First-principles data

## cubic SrHfO3
GGA-PBE results
relative energy E_rel (reference: I4/mcm structure): 26.36 meV/atom

## rhombohedral LaAlO3
GGA-PBEsol results
relative energy E_rel (reference: I4/mcm structure): -0.19 meV/atom

## rhombohedral YAlO3 [R-3c]
GGA-PBE results
relative energy E_rel (reference: I4/mcm structure): -24.29 meV/atom

## cubic perovskite LaScO3 [Pm-3m]
GGA-PBE results
relative energy E_rel (reference: I4/mcm structure): 147.1 meV/atom

## orthorhombic perovskite MgTiO3 [Pnma]
GGA-PBE results
relative energy E_rel (reference: I4/mcm structure): -172.1 meV/atom

## TlAlF4 [P4/mmm]
GGA-PBE results
remark: doubtful: it includes the strain energy of another functional's geometry
relative energy E_rel (reference: I4/mcm structure): 0.72 meV/atom

## tetragonal TlAlH4 [P4/mmm]
PW91 results
remark: doubtful: it includes the strain energy of another functional's geometry
relative energy E_rel (reference: I4/mcm structure): 2.20 meV/atom

## cubic CsPbBr3
PET-MAD-S 1.6 (machine-learned potential) results
relative energy E_rel (reference: I4/mcm structure): 17.05 meV/atom

## cubic SrSnO3 [Pm-3m]
GGA-PBE results
relative energy E_rel (reference: I4/mcm structure): 41.30 meV/atom

## InSe [P63/mmc]
LDA results
remark: doubtful: it includes the strain energy of another functional's geometry
relative energy E_rel (reference: I4/mcm structure): -14.79 meV/atom